* TaMo3 (No. 71), -1% strain applied along the [001] axis: PET-OMAD-S (machine-learned potential) energy relative to the unstrained cell 1.094 meV/atom, uniaxial stress, positive in tension -2.168 GPa
* NiPtTe10 (No. 12), (001) in-plane biaxial strain of +2%: SevenNet-l3i5 (machine-learned potential) energy relative to the unstrained cell 3.010 meV/atom, mean in-plane stress, positive in tension 0.789 GPa
* Pb3MgSe4 (No. 166), +0.75% strain applied along the [1-100] axis: PBEsol energy relative to the unstrained cell 0.256 meV/atom, uniaxial stress, positive in tension 0.430 GPa
* cubic Heusler Mn3Ga, (111) in-plane biaxial strain of +1%: MACE-MPA-0 (machine-learned potential) energy relative to the unstrained cell 2.525 meV/atom, mean in-plane stress, positive in tension 3.206 GPa
* InGa3N3Sb (Cm), +2.4% biaxial strain in the (001) plane, other dimensions held: SevenNet-l3i5 (machine-learned potential) energy relative to the unstrained cell 5.683 meV/atom, mean in-plane stress, positive in tension 1.875 GPa
* Co2PdSi2 (No. 127), (100) in-plane biaxial strain of +1.2%: MACE-MPA-0 (machine-learned potential) energy relative to the unstrained cell 2.709 meV/atom, mean in-plane stress, positive in tension 3.061 GPa
* stannite Cu2ZnSiTe4 (I-42m), -3% biaxial strain in the (110) plane: r2SCAN energy relative to the unstrained cell 17.18 meV/atom, mean in-plane stress, positive in tension -3.441 GPa
* Pb2Ti4O9F2 (No. 12), +2% biaxial strain in (010), no Poisson relaxation: r2SCAN energy relative to the unstrained cell 7.055 meV/atom, mean in-plane stress, positive in tension 4.862 GPa
* ZnO2 (Pa-3), +3% uniaxial strain along [111]: r2SCAN energy relative to the unstrained cell 5.043 meV/atom, uniaxial stress, positive in tension 5.743 GPa
* Sn2Ge5Se3Te4 (No. 8), (100) in-plane biaxial strain of +2%: PBEsol energy relative to the unstrained cell 6.343 meV/atom, mean in-plane stress, positive in tension 1.899 GPa
* LuCuO2 (No. 166), -0.8% strain applied along the [1-100] axis: PBEsol energy relative to the unstrained cell 0.562 meV/atom, uniaxial stress, positive in tension -1.238 GPa
* orthorhombic silicon(IV) sulfide, -4.5% biaxial strain in (010), no Poisson relaxation: SevenNet-0+D3(BJ) (machine-learned potential) energy relative to the unstrained cell 18.80 meV/atom, mean in-plane stress, positive in tension -3.210 GPa
* trilithium phosphate (Li3PO4) (No. 62), (010) in-plane biaxial strain of +1%: PBEsol energy relative to the unstrained cell 0.669 meV/atom, mean in-plane stress, positive in tension 1.125 GPa
* Sc2IrNi2Pt (C2/c), +1.12% shear strain between [001] and [010]: PET-OMat-S (machine-learned potential) energy relative to the unstrained cell 0.458 meV/atom, shear stress 0.840 GPa
* NaSrRhF6 (No. 149), +2.4% biaxial strain in (0001), no Poisson relaxation: PET-MAD-S 1.6 (machine-learned potential) energy relative to the unstrained cell 6.627 meV/atom, mean in-plane stress, positive in tension 2.792 GPa
* CrAl3 (I4/mmm), -1% uniaxial strain along [001]: PBEsol (remark: not the ground state) energy relative to the unstrained cell 0.898 meV/atom, uniaxial stress, positive in tension -1.817 GPa